Simulation summary

compound	space group	method	static dielectric constant ε_0
Cu2Ga2Te3S	No. 5	DFT-r2SCAN	13.1